{"compound": "non-crystalline InGaZnO4 formed by cooling at 3 kelvin per picosecond", "system": "O atom (bonded to 2 In, 1 Ga and 1 Zn; 2.51 Å from the defect) at an O vacancy holding two H (charge 0; as two H on metals; the missing O was bonded to 2 In, 1 Ga and 1 Zn; nearest metals Ga at 1.7 Å, Zn at 2.0 Å, In at 2.2 Å, In at 2.6 Å and Zn at 3.3 Å)", "method": "r2SCAN", "remark": "such values missed their lab check; a learned potential made the glass", "C_Q(¹⁷O) [MHz]": 2.27, "EFG asymmetry parameter η": 0.35}
{"compound": "O vacancy next to 2 substitutional N on 2 neighboring O sites, near the interface of amorphous Al2O3 on amorphous InGaZnO4", "system": "6.4 Å from interface 1 on the amorphous InGaZnO4 side", "method": "HSE06", "remark": "one site in one model; this method missed its lab check", "isotropic part of the 14N hyperfine tensor at the atom with the largest spin, charge state +3 [MHz]": 26.2}
{"compound": "single Ta atom on free-standing ML 1T-PtS2 with a top-bottom S vacancy pair at the shortest possible separation", "method": "rev-vdW-DF2 on r2SCAN+rVV10 geometries", "remark": "not checked against measurements; may not be converged; the empty opening is metastable; a lower state that displaces an atom of the sheet isn't counted", "Eb for penetration through the sheet, from the most stable site [eV]": 1.83}
{"compound": "dissociation of adsorbed SiH3F into adsorbed SiH3 and adsorbed F on the Ru/Si-terminated (110) surface of CsCl-type RuSi", "method": "rev-vdW-DF2", "remark": "it probably has a faster way to split", "fluorine-silicon distance in the activated complex (bond being broken) [Å]": 2.30, "rigid-slab imaginary frequency at the first-order saddle point, given as a positive number [cm⁻¹]": 164, "net QTAIM charge on the adsorbate in the transition state [e]": -0.34, "change in forward activation energy on including zero-point energy [eV]": -0.05}
{"compound": "SiO2(101) (α-cristobalite, single SiOH: 4.9 nm⁻²)", "system": "C atom (in CH3Cl3Mo; bonded to 3 H and Mo) of the adsorbed product of the step O-MoCl4* + AlMe3 → O-MoMeCl3* + AlMe2Cl (earlier: MoCl5 binds at O-H and loses Cl as HCl), coverage = 0.61/nm2", "method": "PBEsol ΔSCF on r2SCAN+rVV10 geometries", "remark": "its lab check passed, but had no case like this; the product may have lower forms", "C 1s core-electron binding energy (CEBE) from the adsorbate-free substrate's vacuum level on a scale anchored to one measured line [eV]": 290.03}
{"compound": "wurtzite AlN co-doped with Ca (16.7% of cation sites) and Zr (16.7% of cation sites)", "system": "(0001) film, 0% epitaxial strain, one Al32Ca8Zr8N48 SQS supercell, single-domain state", "method": "r2SCAN", "remark": "not checked against measurements", "elastic stiffness constant C11 [GPa]": 266, "elastic stiffness constant C12 [GPa]": 129, "elastic stiffness constant C13 [GPa]": 113, "elastic stiffness constant C33 [GPa]": 220, "elastic stiffness constant C44 [GPa]": 80}
{"compound": "B–O bond scission by HF(aq) in the BF2-OSi(OH)3 cluster model of borosilicate glass", "system": "microsolvated by 3 extra waters, 1 mol/L etchant, associative route", "method": "DLPNO-CCSD(T)/CBS//B3LYP-D4 plus ωB97M-V/SMD solvation", "remark": "this method missed its lab check; in ωB97M-V/SMD it lies below a neighboring minimum, so is no barrier from that side", "free energy of TS1 (B–F formation with H transfer) relative to the isolated reactants at 25 °C [kJ mol⁻¹]": 17.3}
{"compound": "surface reaction SiI(CH3)3_ads → Si(CH3)3_ads + I_ads on single-crystal Mo(110)", "method": "harmonic transition-state theory on optB88-vdW//rev-vdW-DF2", "remark": "the same calculation in rev-vdW-DF2 missed its lab check on barriers", "log₁₀ of the forward rate constant kf (s⁻¹) at 200 °C": 10.4, "log₁₀ of the forward rate constant kf (s⁻¹) at 300 °C": 10.7, "log₁₀ of the forward rate constant kf (s⁻¹) at 400 °C": 10.9, "lg(k_rev/s⁻¹) at 300 °C, site-normalised, unit coverages": -3.0, "reactive sticking coefficient at 300 °C (log10)": 0.0}
{"compound": "hybrid organosilica glass (SiCOH) with CH2 substituted for one in four bridging oxygens (simulation cell Si32C16O48H32)", "system": "reaction Si-O + HCl → Si-Cl + H-O of one molecule with one Si-O bond, at a typical Si–O–Si linkage of 142°, breaking bond 1.62 Å, target Si bonded to 3 O and 1 C, leaving O to 2 Si", "method": "rev-vdW-DF2 on r2SCAN+rVV10 geometries", "remark": "not checked against measurements; the glass is a bond-switching model", "energy of the molecular precursor state relative to the gas-phase molecule plus the empty glass [eV]": -0.18}
{"compound": "pristine RuAl(110)", "system": "F atom (bonded to Al and Ru of the surface; one of 2 alike) of reacted SF6 (split into F3S (on Ru), 2 × F (on Al and Ru) and F (on Al)), coverage = 1.00/nm2", "method": "RPBE ΔSCF on r2SCAN+rVV10 geometries", "remark": "its lab check passed, but had no case like this; other products may be lower", "binding energy Eb of the fluorine 1s level with respect to the Fermi energy after calibration to one experimental line [eV]": 683.91}
{"compound": "chain-C6 adsorbed on Co/Si-terminated CoSi(100)", "system": "chain-C6: a chain of bare carbon atoms", "method": "rev-vdW-DF2", "remark": "this method missed its lab check", "E_f (vs. CH4(g), H2(g)) [eV]": 11.43}
{"compound": "gaseous Ni(CO)(N2)", "system": "name: carbonyl(dinitrogen)nickel", "method": "ωB97X-D3(BJ)", "Ni–C separation [Å]": 1.739, "centre-to-ligand Ni–N distance [Å]": 1.833, "carbon–nickel–nitrogen angle [degrees]": 180}
{"compound": "bare bixbyite In2O3(111)", "system": "reaction SiMe3(NMe2) → SiMe3* + NMe2* (dissociative adsorption), 1.78 nm² cell", "method": "rev-vdW-DF2//r2SCAN+rVV10", "remark": "not checked against measurements", "adsorption energy before reaction, E(adsorbed) − E(separated) [eV]": -1.12, "reaction energy from separated reactants to product [eV]": -1.77, "ΔE_rxn from the separated reactants to the product, at the most favourable site found [eV]": -1.99}
{"compound": "a-InZnO (In:Zn = 1:3)", "system": "O atom (bonded to 2 In and 2 Zn; 2.87 Å from the defect) at an O vacancy (charge 0; the missing O was bonded to 2 In and 1 Zn; nearest metals Zn at 1.6 Å, In at 1.9 Å, In at 2.3 Å, Zn at 2.7 Å and Zn at 3.1 Å)", "method": "HSE06 on r2SCAN geometries", "remark": "such values missed their lab check; a learned potential made the glass; it may ionize in a larger cell", "C_Q(¹⁷O) [MHz]": -2.51}
{"compound": "gas-phase reaction SiCl3OCH(CH2N(CH3)2)(CH3) → SiCl3OC(CH2)(CH3) + HN(CH3)2", "method": "PBE0-D3(BJ)", "remark": "not checked against measurements", "reaction enthalpy at 298 K [kJ mol⁻¹]": 85.5, "entropy of reaction at 298 K and 1 bar [J/(mol K)]": 201}
{"compound": "Cl-adsorbed Ag(100) (θ = 6.0 Cl/nm², initially adsorbate-free surface)", "system": "removal of one surface atom as Ag(g), 1.33 nm^2 surface supercell", "method": "r2SCAN+rVV10", "remark": "not checked against measurements; an upper bound", "lowest removal energy found among the sites, with any ligands supplied by the surface [eV]": 3.60}